First-principles data

Crystal, Symmetry, Theory, Remark, Enthalpy of mixing ΔH_mix from the P21/m end members TeOSe and TeOS [meV atom⁻¹]
Te₂O₂SeS, No. 6, DFT (LDA), doubtful: the cell and its end members may not have kept one structure, 2.516